crystal	symmetry	system	functional	remark	result
bare W(110)	-	reaction [C4H3N]H* + MoCl5 → [C4H3N]MoCl4* + HCl at a full inhibitor layer of pyrrole (bound by pyrrole → C4H4N* + ½ H2; 4.7 per nm²), 1.48 nm² cell	rev-vdW-DF2//r2SCAN+rVV10	not checked against measurements; from a constrained structure, not a true saddle; the adsorbed precursor is ionized, so this holds only at about one per cell	activation barrier (from the adsorbed state) 1.40 eV
the gas-phase dissociative ionization e⁻ + TeO2Cl2 → TeOCl2⁺ + O + 2 e⁻	-	-	B2GP-PLYP-D3(BJ)//ωB97X-D3(BJ)	not checked against measurements	thermochemical threshold energy at 0 K 12.33 eV
O₂* → 2 O* on Cp-precovered Ru(0001) (1.9 Cp/nm²)	-	periodic surface cell of 1.59 square nanometres	r2SCAN+rVV10//rev-vdW-DF2	the same calculation in rev-vdW-DF2 missed its lab check on clean surfaces' barriers; the saddle is mainly another motion than the bond's breaking	reverse activation barrier from the separately adsorbed products 4.10 eV
gaseous MoCp2H	-	name: bis(cyclopentadienyl)hydridomolybdenum	binary-encounter-Bethe (BEB) theory on Hartree-Fock orbitals with an ωB97M-V threshold	not checked against measurements; Hartree-Fock's electronic state may differ from DFT's	peak total electron-impact ionization cross section 27.7 Å²; electron energy at the peak of the ionization cross section 72 eV
AlB2-type scandium diboride	-	-	DFT (PBEsol)	not checked against measurements	electron-phonon coupling constant λ 0.297; transport electron-phonon coupling constant λ_tr (along a) 0.337; transport electron-phonon coupling constant λ_tr (along c) 0.344; logarithmic average phonon energy ω_log 54.6 meV
180° domain boundary on (101̄0) in wurtzite Al₀.₆₆₇Mg₀.₁₆₇Zr₀.₁₆₇N	-	inversion boundary IDB* with zigzag structure, one sample of random alloy disorder on 216 sites	r2SCAN on r2SCAN+rVV10 geometries	not checked against measurements	wall energy 164 mJ/m²; mean barrier for the wall to move one step, held flat 307 mJ/m²
amorphous indium gallium zinc oxide with an atomic ratio of In:Ga:Zn = 5:1:3	-	O atom (neighbours In at 2.09 Å (which has 5 O), In at 2.11 Å (5 O), In at 2.15 Å (5 O); 1.93 Å from the defect) at an O vacancy (charge +2; the missing O was bonded to 4 In; nearest metals In at 2.1 Å, In at 2.4 Å, In at 2.5 Å, In at 2.6 Å and Zn at 3.7 Å)	LAK on r2SCAN geometries	such values missed their lab check; a learned potential made the glass	quadrupole coupling C_Q of ¹⁷O 4.59 MHz; field-gradient asymmetry η 0.50
zinc blende GaN with B on 16.7% of the cation sites	-	stress-free, one quasi-random Ga40B8N48 cell	HSE06 on r2SCAN+rVV10 geometries	not checked against measurements	energy relative to the wurtzite phase 16.8 meV per formula unit
β-Si₃N₄(0001) with 6.0 OH/nm² and 6.0 NH/nm²	-	reaction O-H* + HfCp2Me2 → O-Hf(C5H5)2Me* + CH4 (HfCp2Me2 = bis(cyclopentadienyl)dimethylhafnium), 1.50 nm² periodic slab model	rev-vdW-DF2//r2SCAN+rVV10	not checked against measurements; the slab has a lower form	reaction energy (from the separated reactants to the adsorbed products) -2.44 eV; reaction energy (from the separated reactants to the separated products) -2.28 eV; desorption energy of the gaseous product 0.16 eV
BaCuP	P63/mmc	r2SCAN structure	r2SCAN with spin–orbit coupling + Boltzmann transport with a constant mean free path	the same calculation in r2SCAN missed its lab check; the mean Hall coefficient's sign depends on the scattering that is assumed; so anisotropic that a polycrystal's value can lie far from the mean	ordinary weak-field Hall coefficient at 295 K (negative if electron-like) (field along a) -47.2 ×10⁻¹⁰ m³/C; ordinary weak-field Hall coefficient at 295 K (negative if electron-like) (field along c) 30.4 ×10⁻¹⁰ m³/C; ordinary weak-field Hall coefficient at 295 K (negative if electron-like) (averaged over directions) -21.3 ×10⁻¹⁰ m³/C
one Sn atom on a free-standing GaS monolayer missing one S atom from its upper face	-	at its adsorption site for approach from above	r2SCAN+rVV10	-	Bader charge of Sn 0.20 e; Hirshfeld moment of Sn 0.76 μB; net spin moment 2 μB; shortest Sn-Ga distance 2.83 Å
monoclinic CuAl (001)	C2/m, no. 12	outer planes as cut: Cu/Cu/Al/Al at depths of 0.0/0.1/1.3/1.5 Å, axes: 12.1 × 4.1 × 6.9 Å	r2SCAN+rVV10//rev-vdW-DF2	not checked against measurements	surface energy (at mid-range chemical potentials) 2.0 J/m²
amorphous indium gallium zinc oxide with an atomic ratio of In:Ga:Zn = 1:1:4	-	O atom (neighbours Zn at 1.89 Å (which has 3 O), Zn at 2.05 Å (5 O), Zn at 2.06 Å (4 O), Zn at 2.15 Å (4 O); 2.86 Å from the defect) at an O vacancy (charge 0; the missing O was bonded to 4 Zn; nearest metals Zn at 1.7 Å, Zn at 1.8 Å, Zn at 2.0 Å, Zn at 2.1 Å and Zn at 2.8 Å)	HSE06 on r2SCAN geometries	such values missed their lab check; a learned potential made the glass	quadrupole coupling C_Q of ¹⁷O -3.31 MHz; field-gradient asymmetry η 0.85
bulk Ge (Fd-3m) containing Sb_Ge defects at a site fraction of 0.463% (2.0×10²⁰ cm⁻³)	-	neutral dopants on a regular lattice, r2SCAN cell of the dopant-free crystal, SOC off, L valley used for the CBM	TASK on r2SCAN geometries	not checked against measurements	band velocity relative to the undoped band's (corrected for the array's band folding, at the Fermi surface) 1; spectral weight kept by the unfolded band (at the Fermi surface) 99 %; share of the band on Sb (at the Fermi surface) 1.1 %; share of the band on the replaced atom before doping (at the Fermi surface) 0.5 %
CuCl₂(001) surface	-	reaction Cu* + 2 Cl* + 2 CH3CN(g) → Cu vacancy + CuCl2(CH3CN)2(g) at a top Cu atom (originally bonded to 4 Cl), in-plane supercell area: 1.67 nm2	HSE06-D3(BJ)//r2SCAN+rVV10	not checked against measurements; a lower magnetic state may exist; its electronic state is in doubt	overall reaction energy per atom removed 2.31 eV
gaseous AcOMe	-	name: methyl acetate	CCSD(T)//ωB97X-D3(BJ)	not checked against measurements; the ion is at best metastable	adiabatic electron affinity (the anion is in loosely held pieces) -0.30 eV; anion vertical detachment energy (the anion is in loosely held pieces) 3.89 eV
clean TiN(100)	-	reaction Mo(PhEt)2 → Mo(PhEt)* + PhEt* (Mo(PhEt)2 = bis(ethylbenzene)molybdenum) at a full inhibitor layer of butylphosphonic acid (bound by BuPO3H2 → PC4H10O3* + ½ H2; 5.6 per nm²), 1.78 nm² slab cell, gas phase at 10 Pa	transition-state theory on r2SCAN+rVV10	not checked against measurements; a surface atom is drawn up, over an unknown barrier; from a constrained structure, not a true saddle; its electronic state is in doubt; the final products' energy is unknown; the inhibitors move aside, over an unknown barrier; with estimated vibrations	log10 of the net rate per site in s⁻¹, ignoring competing reactions (150 °C) -126.2; log10 of the net rate per site in s⁻¹, ignoring competing reactions (250 °C) -102.5; log10 of the net rate per site in s⁻¹, ignoring competing reactions (350 °C) -86.3
rutile (titanium(IV) oxide)	-	gold at the titanium position	r2SCAN meta-GGA	-	Bader charge of the Au atom (defect charge +1) 1.81 e; Bader charge of the Au atom (defect charge -1) 1.35 e; Bader charge of the Au atom (defect charge -2) 1.11 e; Bader charge of the Au atom (defect charge -3) 0.86 e
otherwise hydrogen-terminated Si(110) surface	-	reaction GeH3CH3(g) → GeH2CH3* + H* (dissociative adsorption) at two bonded surface atoms (bare Si and bare Si), 1.25 nm² simulation cell	HSE06-D3(BJ)//r2SCAN+rVV10 with a CCSD(T) cluster correction	r2SCAN+rVV10 missed its lab check on barriers	activation barrier (from the adsorbed state) 0.51 eV; transition-state energy (relative to the separated reactants) -0.01 eV; reverse barrier 2.48 eV; overall barrier (largest rise from any state to a later one) 0.51 eV
the reaction Ti(CH3NCH2)* → Ti* + CH3NCH2* on Si/Ti-terminated Ti5Si3(0001)	-	-	r2SCAN+rVV10//rev-vdW-DF2	the same calculation in rev-vdW-DF2 missed its lab check; run without spin, with rev-vdW-DF2's change with spin added	activation barrier from the adsorbed reactant 0.71 eV
B3-type GaN with cation-site occupancies of 16.7% Ca and 16.7% Zr	-	zero external stress, random alloy modelled by one Ga₃₂Ca₈Zr₈N₄₈ SQS	DFT-LDA	not checked against measurements; sensitive to the k-mesh or electronic state	energy relative to the wurtzite phase 45.3 meV per formula unit
cubic magnesium monoxide (MgO)	Fm3̄m, no. 225	phosphorus at the oxygen position, spin-polarized, total moment 1 μB at charge state 0 and 0 μB at charge state -1	HISS	such values missed their lab check	emission width at 0 K (electron capture at charge 0) 0.67 eV
gaseous CdCl	-	name: cadmium monochloride	binary-encounter-Bethe (BEB) theory on Hartree-Fock orbitals with an ωB97M-V threshold	not checked against measurements	electron-impact ionization rate coefficient (Maxwellian electrons, kT = 2 eV) 3.6e-16 m³/s; electron-impact ionization rate coefficient (Maxwellian electrons, kT = 3 eV) 2.4e-15 m³/s; electron-impact ionization rate coefficient (Maxwellian electrons, kT = 5 eV) 1.4e-14 m³/s; electron-impact ionization rate coefficient (Maxwellian electrons, kT = 10 eV) 6.1e-14 m³/s
gas-phase reaction HfF4(OH2) → HfF4 + H2O	-	-	ωB97M-V//PBE0-D3(BJ)	not checked against measurements	bond dissociation enthalpy at 298 K 73.5 kJ/mol; Gibbs energy of reaction at 298 K and 1 bar 38 kJ/mol; Gibbs energy of reaction at 500 K and 1 bar 14 kJ/mol; Gibbs energy of reaction at 700 K and 1 bar -9 kJ/mol